Computed values

NH₂-, OH- and NH-terminated amorphous Si₂N₂O (1.7, 3.4 and 3.4 per nm², respectively), C atom (bonded to 3 H and Ga; one of 3 alike) of intact adsorbed GaMe3, adsorbed at an areal density of 0.85/nm² by HSE06 ΔSCF on r2SCAN+rVV10 geometries (remark: not checked against measurements; one small patch, and a learned potential made the glass; the surface is metastable, as it has a lower form) => chemical shift ΔE_b of the C 1s core level relative to C with 3 H and one Ga as bonded neighbours in an isolated Ga(CH3)3 molecule -1.41 eV